First-principles data

## wolframite-type ScTaO4 (space group P2/c), (010) surface, 5.7 Å film
r2SCAN meta-GGA results
mean nearest-neighbor separation: 1.913 Å
slab thickness d between the centres of the outermost atoms: 4.420 Å
minimum interatomic distance: 1.856 Å

## WGeSi (space group I4mm), (100) facet, slab thickness = 8.1 Å
GGA-PBEsol results
mean nearest-neighbor separation: 2.577 Å
slab thickness d between the centres of the outermost atoms: 6.679 Å
minimum interatomic distance: 2.505 Å

## Heusler LiPd2Ga, (110) facet, slab thickness = 10.5 Å
GGA-PBEsol results
mean nearest-neighbor separation: 2.544 Å
slab thickness d between the centres of the outermost atoms: 9.362 Å
minimum interatomic distance: 2.478 Å

## CoNiAs2 (space group P-3m1), (11-20) facet, slab thickness = 3.6 Å
GGA-PBE results
mean nearest-neighbor separation: 2.320 Å
slab thickness d between the centres of the outermost atoms: 2.384 Å
minimum interatomic distance: 2.309 Å

## ordered In0.5Ga0.5Se (space group Cm), freestanding sheet, 2L
PBE+D3(BJ) results
mean nearest-neighbor separation: 2.535 Å
geometric thickness (center to center of the outermost atoms): 13.49 Å
mean interlayer spacing ⟨d⟩: 8.172 Å

## Bi2OS2 (space group P4/nmm), freestanding sheet, 2L
PBE+D3(BJ) results
mean nearest-neighbor separation: 2.504 Å
geometric thickness (center to center of the outermost atoms): 24.89 Å
mean interlayer spacing ⟨d⟩: 13.87 Å

## cinnabar HgTe (space group P3121), (10-10) facet, slab thickness = 14.3 Å
GGA-PBEsol results
mean nearest-neighbor separation: 2.741 Å
slab thickness d between the centres of the outermost atoms: 12.32 Å
minimum interatomic distance: 2.717 Å

## ordered In0.5Ga0.5Te (space group R-3m), (11-20) facet, slab thickness = 6.3 Å
GGA-PBEsol results
mean nearest-neighbor separation: 2.806 Å
slab thickness d between the centres of the outermost atoms: 5.349 Å

## monoclinic LaBO3, (010) facet, slab thickness = 10.3 Å
GGA-PBE results
mean nearest-neighbor separation: 1.574 Å
slab thickness d between the centres of the outermost atoms: 9.676 Å
minimum interatomic distance: 1.358 Å

## ordered MoTe0.5S1.5, freestanding sheet
GGA-PBEsol results
mean nearest-neighbor separation: 2.441 Å
geometric thickness (center to center of the outermost atoms): 3.890 Å
unit-cell edge length a: 6.416 Å
lattice parameter b: 11.12 Å
average distance d_avg from Te to the 3 nearest atoms: 2.700 Å

## Zn3GeO4 (space group R3m), (11-20) facet, slab thickness = 6.8 Å
GGA-PBE results
mean nearest-neighbor separation: 1.909 Å
slab thickness d between the centres of the outermost atoms: 5.577 Å
minimum interatomic distance: 1.829 Å

## Ti2SiGe (space group P21/m), (010) surface, 3.6 Å film
GGA-PBEsol results
mean nearest-neighbor separation: 2.521 Å
slab thickness d between the centres of the outermost atoms: 2.702 Å
minimum interatomic distance: 2.385 Å

## ordered Ta0.5Nb0.5C (space group P-3m1), (10-10) facet, slab thickness = 8.1 Å
GGA-PBEsol results
mean nearest-neighbor separation: 2.182 Å
slab thickness d between the centres of the outermost atoms: 6.623 Å
minimum interatomic distance: 2.135 Å

## NbMo (space group Cmmm), (100) facet, slab thickness = 8.1 Å
GGA-PBE results
mean nearest-neighbor separation: 2.683 Å
slab thickness d between the centres of the outermost atoms: 6.338 Å
minimum interatomic distance: 2.621 Å

## ordered NaCl0.5Br0.5 (space group R-3m), (11-20) facet, slab thickness = 10.4 Å
GGA-PBE results
mean nearest-neighbor separation: 2.812 Å
slab thickness d between the centres of the outermost atoms: 8.553 Å
minimum interatomic distance: 2.750 Å

## Ni (space group Fm-3m), (001) surface, 6.9 Å film
GGA-PBEsol results
mean nearest-neighbor separation: 2.406 Å
slab thickness d between the centres of the outermost atoms: 5.100 Å
minimum interatomic distance: 2.406 Å

## ordered Ga0.5Al0.5As (space group Pmc21), (010) facet, slab thickness = 6.9 Å
GGA-PBEsol results
mean nearest-neighbor separation: 2.419 Å
slab thickness d between the centres of the outermost atoms: 5.180 Å
minimum interatomic distance: 2.384 Å

## PtS2 (space group Pnnm), (001) facet, slab thickness = 9.2 Å
GGA-PBEsol results
mean nearest-neighbor separation: 2.249 Å
slab thickness d between the centres of the outermost atoms: 7.167 Å
minimum interatomic distance: 2.118 Å

## CaBe2Ge2 (space group P4/nmm), (100) facet, slab thickness = 8.1 Å
GGA-PBE results
mean nearest-neighbor separation: 2.463 Å
slab thickness d between the centres of the outermost atoms: 6.341 Å
minimum interatomic distance: 2.282 Å

## Zr, (111)-cut slab, ~10 Å thick, outermost Zr replaced by Ti
GGA-PBEsol results
mean nearest-neighbor separation: 2.881 Å
geometric thickness (center to center of the outermost atoms): 7.119 Å
substituent–host NN distance in the slab: 2.881 Å

## Cs2S3 (space group Cmc21), (100) facet, slab thickness = 7.6 Å
GGA-PBEsol results
mean nearest-neighbor separation: 2.586 Å
slab thickness d between the centres of the outermost atoms: 6.798 Å
minimum interatomic distance: 2.062 Å

## In2O3 (space group P3121), (0001) facet, slab thickness = 9.8 Å
GGA-PBEsol results
mean nearest-neighbor separation: 2.077 Å
slab thickness d between the centres of the outermost atoms: 9.748 Å
minimum interatomic distance: 1.977 Å

## MnP-type NiSi (space group Pnma), (100) facet, slab thickness = 7.6 Å
GGA-PBEsol results
mean nearest-neighbor separation: 2.263 Å
slab thickness d between the centres of the outermost atoms: 6.621 Å
minimum interatomic distance: 2.230 Å

## W (space group Im-3m), (110) facet, slab thickness = 6.7 Å
GGA-PBEsol results
mean nearest-neighbor separation: 2.676 Å
slab thickness d between the centres of the outermost atoms: 4.326 Å
minimum interatomic distance: 2.676 Å

## ordered Ga0.5Al0.5As0.75Sb0.25 (space group R3m), (11-20) facet, slab thickness = 6.2 Å
GGA-PBE results
mean nearest-neighbor separation: 2.503 Å
slab thickness d between the centres of the outermost atoms: 5.017 Å
minimum interatomic distance: 2.454 Å

## tetragonal HfO2, (100) facet, slab thickness = 5.3 Å
GGA-PBEsol results
mean nearest-neighbor separation: 2.064 Å
slab thickness d between the centres of the outermost atoms: 3.692 Å
minimum interatomic distance: 2.026 Å

## Ni2GeSi (space group Pmn21), (100) surface, 5.0 Å film
GGA-PBEsol results
mean nearest-neighbor separation: 2.266 Å
slab thickness d between the centres of the outermost atoms: 3.332 Å
minimum interatomic distance: 2.228 Å

## HfN (space group P63/mmc), (10-10) surface, 5.5 Å film
GGA-PBE results
mean nearest-neighbor separation: 2.184 Å
slab thickness d between the centres of the outermost atoms: 4.019 Å
minimum interatomic distance: 2.163 Å

## HfCoGa (space group P-62m), (10-10) facet, slab thickness = 11.9 Å
GGA-PBEsol results
mean nearest-neighbor separation: 2.500 Å
slab thickness d between the centres of the outermost atoms: 10.25 Å
minimum interatomic distance: 2.430 Å

## ordered Hg0.4Zn0.6S0.8Se0.2 (space group R3m), (11-20) facet, slab thickness = 5.9 Å
r2SCAN meta-GGA results
mean nearest-neighbor separation: 2.347 Å
slab thickness d between the centres of the outermost atoms: 4.570 Å
minimum interatomic distance: 2.244 Å

## AlCu (space group P-6m2), (11-20) facet, slab thickness = 5.5 Å
GGA-PBEsol results
mean nearest-neighbor separation: 2.457 Å
slab thickness d between the centres of the outermost atoms: 4.134 Å
minimum interatomic distance: 2.442 Å

## ordered Sc0.5Al0.5N (space group P3m1), (11-20) facet, slab thickness = 8.3 Å
GGA-PBEsol results
mean nearest-neighbor separation: 1.902 Å
slab thickness d between the centres of the outermost atoms: 6.903 Å
minimum interatomic distance: 1.811 Å